Simulation summary

## Zr₂N (zirconium nitride) (space group No. 166)
rev-vdW-DF2 results
volume: 16.2 Å³/atom

## Cd₂Te₃O₈ (space group No. 15)
r2SCAN results
volume: 17.5 Å³/atom